With r2SCAN+rVV10, we obtain for Na$_2$BeSe$_2$ in Ibam a lowest antisite pair formation energy of 2.13 eV.